First-principles data

According to harmonic transition-state theory on rev-vdW-DF2, the reaction Si3H8* → SiH3SiHSiH3* + H* on Ni/Si-terminated NiSi(111) precovered with 2.6 PF3 per nm² (1.16 nm² cell) (remark: this method missed its lab check on clean surfaces' barriers; any barrier to entering the layer is left out) has a log10 of the reaction probability per collision from the gas (300 °C, if the layer doesn't block it) of -2.5.
According to harmonic transition-state theory on rev-vdW-DF2, the Ir(hfac)(CO)₂* → Ir(hfac)(CO)* + CO* step on an iridium(211) surface precovered with 4.4 aluminum atoms per nm² (1.82 nm² cell, hfac: hexafluoroacetylacetonate) (remark: this method missed its lab check on clean surfaces' barriers; may be too fast, as any rise to the separated fragments isn't counted) has a log10 of the reaction probability per collision from the gas (300 °C) of 0.0.